Computed values

crystal & symmetry & system & theory & result \\
\hline
Zr$_2$GeSiO$_8$ & C2/m, No. 12 & - & r2SCAN & reciprocal of the direction-averaged inverse hole effective mass 1.753 m_e \\
Sn2PbSi & R3m & on the lattice of Sn2GeSi & r2SCAN & N(E) within ~0.2 eV of E$_F$ 0.054 states/eV per atom \\
Cd$_8$S$_4$Se$_3$Te & Pm, No. 6 & +2% [001] uniaxial strain & Stillinger-Weber (force field) & total energy per atom referenced to zero strain 2.992 meV atom⁻¹; uniaxial stress σ (positive in tension) 1.790 GPa \\
Sr$_2$Ca$_2$Mn$_3$F$_{14}$ & P$\bar{6}$2m, No. 189 & - & PBE+U & ΔE$_f$ -3.66 eV atom⁻¹ \\